DFT results

When hole-type charge carriers in Al3Ru4B2 (P4/mmm) is calculated with r2SCAN + SOC (remark: The undoped crystal's own electrons and holes change the coefficient by 10 μV/K or more up to 10²¹ per cm³ at 300 K, up to 10²¹ at 600 K and up to 10²¹ at 900 K, and the second set's often at heavier doping and lower temperature too. Those values hang on the overlap, and on giving electrons and holes the same relaxation time. r2SCAN can close a real gap. HSE06 gives these bands no gap), the maximum PF/τ at 600 K is 0.38 ×10¹⁰ W/(m K² s).